PET-OMAD-S (machine-learned potential) gives Zn₅Hg₃S₅Se₃ (P3m1, trigonal) (+2.4% biaxial strain in the (0001) plane) (remark: without LO-TO splitting) a highest zone-center phonon frequency of 317 cm⁻¹. PBEsol predicts that K₂GeSeTe (P2₁/m, monoclinic) (remark: without LO-TO splitting) has a highest zone-center phonon frequency of 254 cm⁻¹. PBEsol predicts that Al₃InN₂As₂ (P3m1, trigonal) (remark: without LO-TO splitting) has a highest zone-center phonon frequency of 703 cm⁻¹. PBEsol gives GaNiTa (F4̄3m, cubic) (+2% biaxial strain in the (001) plane, other dimensions held) (remark: without LO-TO splitting) a highest zone-center phonon frequency of 257 cm⁻¹.